C12H14N2O4SZn [P-1]
functional: r2SCAN+rVV10
average QTAIM atomic volume of N: 12.9 Å3
average QTAIM atomic volume of H: 5.8 Å3
average QTAIM atomic volume of Zn: 10.6 Å3
average QTAIM atomic volume of C: 9.8 Å3
average QTAIM atomic volume of O: 17.1 Å3
average QTAIM atomic volume of S: 13.5 Å3

Au4 Ga3 La2 Mg1 [P-4m2]
functional: r2SCAN
average QTAIM atomic volume of La: 22.9 Å3
average QTAIM atomic volume of Mg: 6.5 Å3
average QTAIM atomic volume of Au: 27.8 Å3
average QTAIM atomic volume of Ga: 16.5 Å3

Ba3 Cu1 O6 Pt1 [C2/c]
functional: r2SCAN+U
average QTAIM atomic volume of Ba: 22.9 Å3
average QTAIM atomic volume of Cu: 12.0 Å3
average QTAIM atomic volume of Pt: 12.3 Å3
average QTAIM atomic volume of O: 13.3 Å3

Cu4 Ni4 Pt1 [I4/mmm]
functional: r2SCAN
average QTAIM atomic volume of Ni: 10.8 Å3
average QTAIM atomic volume of Pt: 16.7 Å3
average QTAIM atomic volume of Cu: 10.8 Å3

B24 La1 Y3 [P4/mmm]
functional: r2SCAN
average QTAIM atomic volume of La: 19.4 Å3
average QTAIM atomic volume of Y: 15.2 Å3
average QTAIM atomic volume of B: 8.8 Å3

Ag1 F8 K1 Tl2 [Pmmm]
functional: r2SCAN
average QTAIM atomic volume of K: 17.3 Å3
average QTAIM atomic volume of Tl: 14.5 Å3
average QTAIM atomic volume of Ag: 19.9 Å3
average QTAIM atomic volume of F: 13.2 Å3

Cs1 I3 Zn1 [Cmc2_1]
functional: r2SCAN+rVV10
average QTAIM atomic volume of Cs: 42.2 Å3
average QTAIM atomic volume of Zn: 15.2 Å3
average QTAIM atomic volume of I: 50.3 Å3

Sr2Pd3BiSb4 [P-4m2]
functional: r2SCAN+rVV10
average QTAIM atomic volume of Sr: 20.3 Å3
average QTAIM atomic volume of Pd: 23.5 Å3
average QTAIM atomic volume of Bi: 28.0 Å3
average QTAIM atomic volume of Sb: 29.2 Å3

Sr2YZn4Si4 [Immm]
functional: r2SCAN
average QTAIM atomic volume of Sr: 18.2 Å3
average QTAIM atomic volume of Y: 17.4 Å3
average QTAIM atomic volume of Zn: 18.1 Å3
average QTAIM atomic volume of Si: 24.0 Å3

As2 Li1 Pa1 Pd2 [P-3m1]
functional: r2SCAN
average QTAIM atomic volume of Li: 3.2 Å3
average QTAIM atomic volume of Pa: 20.6 Å3
average QTAIM atomic volume of Pd: 19.5 Å3
average QTAIM atomic volume of As: 20.4 Å3

Ni3 Np1 Rb2 S6 [Fmmm]
functional: r2SCAN
average QTAIM atomic volume of Rb: 27.7 Å3
average QTAIM atomic volume of Ni: 14.1 Å3
average QTAIM atomic volume of Np: 19.4 Å3
average QTAIM atomic volume of S: 27.6 Å3

Cs2 Hg1 I4 Sn1 [C2/m]
functional: r2SCAN+rVV10
average QTAIM atomic volume of Cs: 38.5 Å3
average QTAIM atomic volume of Hg: 42.3 Å3
average QTAIM atomic volume of Sn: 26.1 Å3
average QTAIM atomic volume of I: 51.9 Å3

Au2 Mo1 Pd9 [P4/mmm]
functional: r2SCAN
average QTAIM atomic volume of Mo: 13.2 Å3
average QTAIM atomic volume of Pd: 15.1 Å3
average QTAIM atomic volume of Au: 17.5 Å3

Br2 Cl5 Mg2 Rb3 [I4/mmm]
functional: r2SCAN+rVV10
average QTAIM atomic volume of Rb: 27.2 Å3
average QTAIM atomic volume of Mg: 5.5 Å3
average QTAIM atomic volume of Br: 43.8 Å3
average QTAIM atomic volume of Cl: 29.8 Å3

MnAl2Br2Cl6 [C2/m]
functional: r2SCAN+U+rVV10
average QTAIM atomic volume of Mn: 11.8 Å3
average QTAIM atomic volume of Al: 4.7 Å3
average QTAIM atomic volume of Br: 36.6 Å3
average QTAIM atomic volume of Cl: 33.7 Å3

RbLiNp2Te4 [Cmcm]
functional: r2SCAN+rVV10
average QTAIM atomic volume of Rb: 28.9 Å3
average QTAIM atomic volume of Li: 3.7 Å3
average QTAIM atomic volume of Np: 24.3 Å3
average QTAIM atomic volume of Te: 48.9 Å3

Al1 Ga1 O1 Y4 [Cmcm]
functional: r2SCAN
average QTAIM atomic volume of Y: 18.0 Å3
average QTAIM atomic volume of Ga: 39.3 Å3
average QTAIM atomic volume of Al: 40.9 Å3
average QTAIM atomic volume of O: 13.1 Å3

As4 Ba3 Ni6 O24 V2 [P1]
functional: r2SCAN+U
average QTAIM atomic volume of Ba: 24.6 Å3
average QTAIM atomic volume of Ni: 8.4 Å3
average QTAIM atomic volume of V: 7.3 Å3
average QTAIM atomic volume of As: 7.7 Å3
average QTAIM atomic volume of O: 13.8 Å3

β-Ag8SnSe6
functional: r2SCAN
average QTAIM atomic volume of Ag: 20.7 Å3
average QTAIM atomic volume of Sn: 19.5 Å3
average QTAIM atomic volume of Se: 27.2 Å3

CaPdPb [Pnma]
functional: r2SCAN
average QTAIM atomic volume of Ca: 14.6 Å3
average QTAIM atomic volume of Pd: 27.0 Å3
average QTAIM atomic volume of Pb: 29.7 Å3

Br6 Cs1 Li1 Pu1 [P-31c]
functional: r2SCAN+U
average QTAIM atomic volume of Cs: 40.2 Å3
average QTAIM atomic volume of Li: 4.1 Å3
average QTAIM atomic volume of Pu: 19.2 Å3
average QTAIM atomic volume of Br: 41.8 Å3

Ti4Co4Ge7 [I4/mmm]
functional: r2SCAN
average QTAIM atomic volume of Ti: 10.7 Å3
average QTAIM atomic volume of Co: 11.7 Å3
average QTAIM atomic volume of Ge: 16.6 Å3

B4 Ti3 [Immm]
functional: r2SCAN
average QTAIM atomic volume of Ti: 9.3 Å3
average QTAIM atomic volume of B: 10.0 Å3

UAl4 [Imma]
functional: r2SCAN
average QTAIM atomic volume of U: 23.7 Å3
average QTAIM atomic volume of Al: 17.8 Å3

Co1 Mg1 Zn11 [C2/m]
functional: r2SCAN
average QTAIM atomic volume of Mg: 6.8 Å3
average QTAIM atomic volume of Co: 14.0 Å3
average QTAIM atomic volume of Zn: 15.2 Å3

B12 Cs3 H12 I1 [R-3m]
functional: r2SCAN
average QTAIM atomic volume of Cs: 39.0 Å3
average QTAIM atomic volume of B: 6.8 Å3
average QTAIM atomic volume of H: 11.9 Å3
average QTAIM atomic volume of I: 53.3 Å3

O8 Rb1 Ta1 V2 [Pnma]
functional: r2SCAN
average QTAIM atomic volume of Rb: 27.2 Å3
average QTAIM atomic volume of Ta: 9.0 Å3
average QTAIM atomic volume of V: 7.7 Å3
average QTAIM atomic volume of O: 17.0 Å3

Hf3 Ir5 [Cmmm]
functional: r2SCAN
average QTAIM atomic volume of Hf: 11.6 Å3
average QTAIM atomic volume of Ir: 19.2 Å3

Ga2 La1 Pd4 [P4_2/mnm]
functional: r2SCAN
average QTAIM atomic volume of La: 21.1 Å3
average QTAIM atomic volume of Pd: 18.7 Å3
average QTAIM atomic volume of Ga: 14.2 Å3

Ge2 Ni1 Y1 Zn1 [I-4m2]
functional: r2SCAN
average QTAIM atomic volume of Y: 15.7 Å3
average QTAIM atomic volume of Ni: 14.8 Å3
average QTAIM atomic volume of Zn: 13.5 Å3
average QTAIM atomic volume of Ge: 19.9 Å3

Au1 Ir2 Sn4 [R-3m]
functional: r2SCAN
average QTAIM atomic volume of Ir: 23.1 Å3
average QTAIM atomic volume of Au: 23.9 Å3
average QTAIM atomic volume of Sn: 19.6 Å3

Cu1 Nb1 O3 [P2_1/c]
functional: r2SCAN
average QTAIM atomic volume of Cu: 11.3 Å3
average QTAIM atomic volume of Nb: 9.2 Å3
average QTAIM atomic volume of O: 11.6 Å3